Simulation summary

reaction MoCp(CO)2(NO)(g) + 1/9 NH3(g) → Mo(s) + 5/6 CpH(g) + 17/6 CO(g) + 5/9 N2(g) + 1/6 H2O(g); RPBE//rev-vdW-DF2 (remark: this method missed its lab check, putting depositions too far uphill); electronic reaction energy: 1.52 eV; reaction free energy with each gas at 1 bar (200 °C): -1.02 eV; reaction free energy with each gas at 1 bar (300 °C): -1.51 eV; reaction free energy with each gas at 1 bar (400 °C): -1.98 eV
overall reaction Ti(CH3CH(CH3)O)4(g) + 2 SiH3CH3(g) → TiSi2(s) + 4 CH3C(CH3)O(g) + 4 H2(g) + 2 CH4(g); r2SCAN+rVV10//rev-vdW-DF2 (remark: this method missed its lab check, putting depositions too far uphill); electronic reaction energy: 5.30 eV; reaction free energy with each gas at 1 bar (200 °C): 0.00 eV; reaction free energy with each gas at 1 bar (300 °C): -0.96 eV; reaction free energy with each gas at 1 bar (400 °C): -1.92 eV
the reaction Ni(iPr-dad)2(g) + 4 H2(g) → Ni(s) + 2 CH3CHCH2(g) + 4 HCN(g) + 6 CH4(g), iPr-dad: 1,4-diisopropyl-1,4-diazabutadiene; RPBE//rev-vdW-DF2 (remark: this method missed its lab check, putting depositions too far uphill); electronic reaction energy: -0.62 eV; reaction free energy with each gas at 1 bar (200 °C): -6.79 eV; reaction free energy with each gas at 1 bar (300 °C): -8.04 eV; reaction free energy with each gas at 1 bar (400 °C): -9.25 eV
reaction Mo((CH3)3CN)2(N(CH3)2)2(g) + 2 SiH3N(CH3)2(g) → MoSi2(s) + 2 CH3C(CH2)CH3(g) + 2 CH3NCH2(g) + 4 HCN(g) + 9 H2(g); rev-vdW-DF2 (remark: this method missed its lab check, putting depositions too far uphill); electronic reaction energy: 10.07 eV; reaction free energy with each gas at 1 bar (200 °C): -0.94 eV; reaction free energy with each gas at 1 bar (300 °C): -2.83 eV; reaction free energy with each gas at 1 bar (400 °C): -4.74 eV
reaction 1/3 [CuCl]3(g) + 1/4 Si2H6(g) → Cu(s) + 1/2 SiCl2(g) + 3/4 H2(g); rev-vdW-DF2 (remark: this method missed its lab check, putting depositions too far uphill); electronic reaction energy: -0.36 eV; reaction free energy with each gas at 1 bar (200 °C): -0.75 eV; reaction free energy with each gas at 1 bar (300 °C): -0.82 eV; reaction free energy with each gas at 1 bar (400 °C): -0.90 eV